r2SCAN, quasi-harmonic to first order gives Nb5Fe4Pd [C2/m] a mean linear thermal expansion at 300 K by r2SCAN of 7.3 10⁻⁶/K, a mean linear thermal expansion from 300 to 1000 K by r2SCAN of 7.7 10⁻⁶/K, a mean Grüneisen parameter at 300 K by r2SCAN of 1.45 and a thermal pressure coefficient at 300 K by r2SCAN of 3.79 MPa/K. r2SCAN+rVV10, quasi-harmonic to first order gives KAsTeO<sub>6</sub> [#149] a mean linear thermal expansion at 300 K by r2SCAN of 11.0 10⁻⁶/K, a mean Grüneisen parameter at 300 K by r2SCAN of 0.80, a thermal pressure coefficient at 300 K by r2SCAN of 1.64 MPa/K, a thermal expansion along a at 300 K by r2SCAN of 4.2 10⁻⁶/K, a thermal expansion along b at 300 K by r2SCAN of 4.2 10⁻⁶/K and a thermal expansion along c at 300 K by r2SCAN of 24.5 10⁻⁶/K. r2SCAN, quasi-harmonic to first order gives OsIr<sub>2</sub>O<sub>6</sub> [#136] a mean linear thermal expansion at 300 K by r2SCAN of 3.2 10⁻⁶/K, a mean linear thermal expansion from 300 to 1000 K by r2SCAN of 4.6 10⁻⁶/K, a mean Grüneisen parameter at 300 K by r2SCAN of 1.02 and a thermal pressure coefficient at 300 K by r2SCAN of 2.78 MPa/K. r2SCAN, quasi-harmonic to first order predicts that Rh4As3 [Pnma] has a mean linear thermal expansion at 300 K by r2SCAN of 9.5 10⁻⁶/K, a mean linear thermal expansion from 300 to 1000 K by r2SCAN of 9.9 10⁻⁶/K, a mean Grüneisen parameter at 300 K by r2SCAN of 2.03 and a thermal pressure coefficient at 300 K by r2SCAN of 5.14 MPa/K.